Simulation summary

wurtzite GaN [P63mc], Mn on Ga's site next to interstitial Be, charge +2, spin 2, about Cs symmetry, nucleus: Ga with 4 N at 1.92 to 1.95 Å, 3.24 Å from the atom with the most spin, mean of 2 alike; PBEsol on HSE06 geometries (remark: the isotropic part lacks core polarization); isotropic ⁶⁹Ga hyperfine coupling a 20.3 MHz; axial ⁶⁹Ga hyperfine coupling b (A∥ = a + 2b) 1.28 MHz
β-Ga$_{2}$O$_{3}$, nearest-neighbor Li$_{\mathrm{Ga}}$–In$_{\mathrm{Ga}}$ pair, charge -1, spin 1/2, on the Ga site with 4 O at a mean 1.84 Å and the Ga site with 6 O at a mean 2.00 Å, about C1 symmetry, nucleus: Ga with 6 O at 1.92 to 2.07 Å, 1.98 Å from the atom with the most spin; HSE (remark: the isotropic part lacks core polarization); isotropic ⁶⁹Ga hyperfine coupling a -71.3 MHz; axial ⁶⁹Ga hyperfine coupling b (A∥ = a + 2b) -0.75 MHz